Simulation summary

r2SCAN meta-GGA gives orthorhombic LaIn (Cmcm, orthorhombic) a N(E) within ~0.2 eV of E$_F$ of 0.932 states/eV per atom, an average v$_F$ of 2.155 10⁵ m/s, a directionally averaged bare plasma frequency of 1.806 eV and a bulk resistivity × MFP, directional mean of 38.59 10⁻¹⁶ Ω m².

BEEF-vdW gives tetragonal ScRh$_2$Cu (P4/mmm, tetragonal) a N(E) within ~0.2 eV of E$_F$ of 1.271 states/eV per atom, an average v$_F$ of 2.683 10⁵ m/s, a Hill-averaged shear modulus G$_H$ of 52.39 GPa, a VRH Young's modulus of 140.7 GPa, a second-order elastic constant C$_{11}$ of 199.7 GPa and a second-order elastic constant C$_{12}$ of 109.7 GPa.

DFT (PBEsol) gives hexagonal MoN (molybdenum mononitride) (P6$_3$/mmc, hexagonal) (external pressure of 1.5 GPa) a N(E) within ~0.2 eV of E$_F$ of 0.378 states/eV per atom.

DFT-LDA gives rhombohedral TaO (tantalum monoxide) (R$\bar{3}$m, rhombohedral) (external pressure of 4 GPa) a N(E) within ~0.2 eV of E$_F$ of 0.404 states/eV per atom and an average v$_F$ of 8.200 10⁵ m/s.

DFT (PBEsol) gives tetragonal MgNbPt$_2$ (P4/mmm, tetragonal) (remark: doubtful) a N(E) within ~0.2 eV of E$_F$ of 0.403 states/eV per atom and an average v$_F$ of 5.907 10⁵ m/s.

HSE06 hybrid DFT predicts that tetragonal TaAl$_5$ (P4/mmm, tetragonal) has a N(E) within ~0.2 eV of E$_F$ of 0.437 states/eV per atom.

r2SCAN meta-GGA predicts that tetragonal Zr$_2$Si$_3$C$_5$ (I$\bar{4}$m2, tetragonal) has a N(E) within ~0.2 eV of E$_F$ of 0.081 states/eV per atom.

SCAN gives Ag4Al (Immm) a N(E) within ~0.2 eV of E$_F$ of 0.235 states/eV per atom.

SCAN predicts that rhombohedral SrNiBr$_6$ (R$\bar{3}$m, rhombohedral) has a N(E) within ~0.2 eV of E$_F$ of 0.187 states/eV per atom.

r2SCAN meta-GGA predicts that tetragonal Zr$_2$Mg (I4/mmm, tetragonal) has a N(E) within ~0.2 eV of E$_F$ of 0.744 states/eV per atom, an average v$_F$ of 3.287 10⁵ m/s, a directionally averaged bare plasma frequency of 3.499 eV, a bare in-plane plasma frequency ω$_p$,ab of 3.783 eV, a c-axis unscreened plasma energy of 2.849 eV and a bulk resistivity × MFP, directional mean of 17.37 10⁻¹⁶ Ω m².

HSE06 hybrid DFT predicts that Ag2CrO2 (P-3m1) has a N(E) within ~0.2 eV of E$_F$ of 0.215 states/eV per atom, a spin polarisation in the vicinity of the Fermi level of 75.00 % and a maximum spin magnetic moment on a single atom of 2.603 μB.

HSE06 hybrid DFT gives trigonal MgAgInSn (P3m1, trigonal) (lattice fixed to that of MgPdInSn) a N(E) within ~0.2 eV of E$_F$ of 0.213 states/eV per atom and an average v$_F$ of 10.93 10⁵ m/s.

rSCAN predicts that cubic FeCo$_2$Ga (Fm$\bar{3}$m, cubic) (+1.5% [111] uniaxial strain) has a N(E) within ~0.2 eV of E$_F$ of 0.412 states/eV per atom, an average v$_F$ of 4.766 10⁵ m/s, a spin polarisation in the vicinity of the Fermi level of -10.24 % and a maximum spin magnetic moment on a single atom of 2.929 μB.

DFT-LDA gives orthorhombic Mo$_2$CoB$_2$ (Immm, orthorhombic) a N(E) within ~0.2 eV of E$_F$ of 0.535 states/eV per atom.

revTPSS predicts that trigonal Nb$_2$C (niobium subcarbide) (P$\bar{3}$m1, trigonal) has a N(E) within ~0.2 eV of E$_F$ of 0.437 states/eV per atom.

HSE06 hybrid DFT predicts that tetragonal FePdPt$_2$ (P4/mmm, tetragonal) (-1.5% [110] uniaxial strain) has a N(E) within ~0.2 eV of E$_F$ of 0.426 states/eV per atom, a maximum spin magnetic moment on a single atom of 3.830 μB, a ΔE vs. the undeformed cell of 3.204 meV/atom and a stress along the uniaxial loading direction (positive for tension) of -4.419 GPa.

r2SCAN meta-GGA gives tetragonal NiAuSn (I4/mmm, tetragonal) (+1.5% [100] uniaxial strain) a N(E) within ~0.2 eV of E$_F$ of 0.646 states/eV per atom, a ΔE vs. the undeformed cell of 1.289 meV/atom and a stress along the uniaxial loading direction (positive for tension) of 1.494 GPa.

DFT (PBEsol) gives hexagonal HfZrCS (P$\bar{6}$m2, hexagonal) a N(E) within ~0.2 eV of E$_F$ of 0.190 states/eV per atom, a Hill-averaged shear modulus G$_H$ of 130.4 GPa, a VRH Young's modulus of 316.9 GPa, a second-order elastic constant C$_{11}$ of 331.5 GPa, a second-order elastic constant C$_{12}$ of 96.20 GPa and a second-order elastic constant C$_{13}$ of 117.8 GPa.

r2SCAN meta-GGA gives tetragonal Hf$_2$ZnCu (P4/mmm, tetragonal) a N(E) within ~0.2 eV of E$_F$ of 1.047 states/eV per atom, an average v$_F$ of 2.331 10⁵ m/s, a directionally averaged bare plasma frequency of 3.782 eV, a bare in-plane plasma frequency ω$_p$,ab of 3.884 eV, a c-axis unscreened plasma energy of 3.568 eV and a bulk resistivity × MFP, directional mean of 10.69 10⁻¹⁶ Ω m².

HSE06 hybrid DFT predicts that monoclinic MoTiCN (P2/m, monoclinic) has a N(E) within ~0.2 eV of E$_F$ of 0.322 states/eV per atom.

HSEsol gives C15 TiCr$_2$ (under biaxial strain of +3% in the (001) plane, other dimensions fixed) a N(E) within ~0.2 eV of E$_F$ of 0.340 states/eV per atom, a ΔE vs. the undeformed cell of 34.75 meV/atom and a direction-averaged in-plane stress σ$_{ip}$ (positive for tension) of 13.80 GPa.

DFT-LDA gives Cu3Au-type Pt$_3$In (ε$_{biax}$ = -0.8% in the (111) plane) a N(E) within ~0.2 eV of E$_F$ of 0.713 states/eV per atom, an average v$_F$ of 4.124 10⁵ m/s, a ΔE vs. the undeformed cell of 2.514 meV/atom and a direction-averaged in-plane stress σ$_{ip}$ (positive for tension) of -3.241 GPa.

MS-B86bl gives Lu2NiZn (Amm2) a N(E) within ~0.2 eV of E$_F$ of 0.765 states/eV per atom and an average v$_F$ of 3.437 10⁵ m/s.

DFT (PBEsol) predicts that α-tin (ε$_{biax}$ = -1% in the (111) plane) has a N(E) within ~0.2 eV of E$_F$ of 0.068 states/eV per atom, a ΔE vs. the undeformed cell of 1.940 meV/atom and a direction-averaged in-plane stress σ$_{ip}$ (positive for tension) of -0.850 GPa.